DFT results

1. Hf5TiN6 [P4/mmm, #123]: DFT (PBEsol) density of states within about 0.4 eV of the Fermi level 0.331 states/eV per atom, shear modulus (Hill average) 174.3 GPa, Young's modulus (Hill average) 435.4 GPa, elastic constant C11 519.7 GPa, elastic constant C12 253.2 GPa, elastic constant C13 108.7 GPa